{"formula": "LiNbO3-type MgTiO3", "sg": "R3c", "case": "P substituting for Mg, 1 in 8", "xc": "hybrid DFT (HSE06)", "calculated HOMO-LUMO gap [eV]": 0.000, "total magnetic moment per cell [Bohr magnetons]": 1, "maximum spin magnetic moment on a single atom [Bohr magnetons]": 0.196}
{"formula": "PtNiLa2O6", "sg": "C2/m", "case": "Fe substituting for Ni (FeNi), 1 in every 4 substituted", "xc": "hybrid DFT (HSE06)", "remark": "not the ground state", "calculated HOMO-LUMO gap [eV]": 1.897, "total magnetic moment per cell [Bohr magnetons]": 10, "maximum spin magnetic moment on a single atom [Bohr magnetons]": 3.538}
{"formula": "Cs2KIrO6", "sg": "Fm-3m", "case": "S substituting for O, 1 in 24", "xc": "r²SCAN50", "calculated HOMO-LUMO gap [eV]": 2.542}
{"formula": "In2NP", "sg": "P3m1", "case": "Zr substituting for In (ZrIn) (site 2 of 6), 1 in every 18 substituted", "xc": "N12", "calculated HOMO-LUMO gap [eV]": 0.000}
{"formula": "NpLi4O5", "sg": "I4/m", "xc": "hybrid DFT (HSE06)", "calculated HOMO-LUMO gap [eV]": 3.884, "maximum spin magnetic moment on a single atom [Bohr magnetons]": 0.974}
{"formula": "vanadium oxydifluoride", "sg": "Cc", "case": "Fe substituting for vanadium (Fe_V), 1 in every 8 substituted", "xc": "HISS", "calculated HOMO-LUMO gap [eV]": 3.533, "total magnetic moment per cell [Bohr magnetons]": 11, "maximum spin magnetic moment on a single atom [Bohr magnetons]": 4.192}
{"formula": "Sr2ZnPBi", "sg": "P-1", "case": "Ge substituting for Bi (GeBi), 1 in every 6 substituted", "xc": "DFT-PBEsol", "calculated HOMO-LUMO gap [eV]": 0.000}
{"formula": "AlIn4P2As3", "sg": "Cm", "case": "neutral Al-on-P antisite defect (AlP) (next to 1 Al and 3 In), supercell of 30 atoms", "xc": "DFT-PBEsol", "calculated HOMO-LUMO gap [eV]": 0.000}
{"formula": "Ga6AsSb5", "sg": "R3", "xc": "N12", "calculated HOMO-LUMO gap [eV]": 0.000}
{"formula": "ScOF", "sg": "Fddd", "case": "Ti substituting for Sc, 1 in 8", "xc": "RS-DDH", "calculated HOMO-LUMO gap [eV]": 4.102, "total magnetic moment per cell [Bohr magnetons]": 1, "maximum spin magnetic moment on a single atom [Bohr magnetons]": 0.890}
{"formula": "Al4GaP2Sb3", "sg": "Imm2", "case": "neutral Sb vacancy defect (VSb) (next to 4 Al), supercell of 30 atoms", "xc": "hybrid DFT (HSE06)", "calculated HOMO-LUMO gap [eV]": 0.460, "total magnetic moment per cell [Bohr magnetons]": 1, "maximum spin magnetic moment on a single atom [Bohr magnetons]": 0.196}
{"formula": "2H-tungsten ditelluride", "case": "Sn substituting for W (SnW), 1 in every 8 substituted", "xc": "rev-vdW-DF2", "calculated HOMO-LUMO gap [eV]": 0.000}
{"formula": "Ga7NP2As4", "sg": "P1", "case": "Sn substituting for As (site 4 of 4), 1 in 8", "xc": "hybrid DFT (HSE06)", "calculated HOMO-LUMO gap [eV]": 0.000}
{"formula": "ZnMgO2", "sg": "P-4m2", "case": "neutral Mg vacancy defect (VMg), supercell of 32 atoms", "xc": "GW (G0W0@r²SCAN)", "calculated HOMO-LUMO gap [eV]": 1.724}
{"formula": "akimotoite (MgSiO3)", "sg": "R-3", "case": "Ir substituting for Mg, 1 in 14", "xc": "hybrid DFT (HSE06)", "calculated HOMO-LUMO gap [eV]": 1.955, "total magnetic moment per cell [Bohr magnetons]": 1}
{"formula": "CoK2CsO2", "sg": "I4/mmm", "case": "neutral O vacancy defect (VO), supercell of 30 atoms", "xc": "PBE0-1/3", "calculated HOMO-LUMO gap [eV]": 1.803, "total magnetic moment per cell [Bohr magnetons]": 10, "maximum spin magnetic moment on a single atom [Bohr magnetons]": 1.923}